Computed values

| compound | symmetry | case | method | remark | energy of formation [eV] |
|---|---|---|---|---|---|
| V3Mo | Fm-3m | neutral Mo vacancy, 32-atom cell, V-rich | mBEEF | doubtful: it includes the strain energy of another functional's geometry | 3.21 |
| Al3Pt12Ta | P4/mmm | neutral Ta-on-Al antisite (Ta_Al) (site 1 of 2), 32-atom simulation cell, with respect to the elemental phases | PET-OMat-S (machine-learned potential) | - | -0.19 |